Computed values

Compound, Symmetry, Functional, m_orb(Ni) for M ∥ b [μB], Nickel orbital moment m_orb for S ∥ c [μB]
Fe2Ni, #63, r²SCAN + spin-orbit coupling, 0.049, 0.048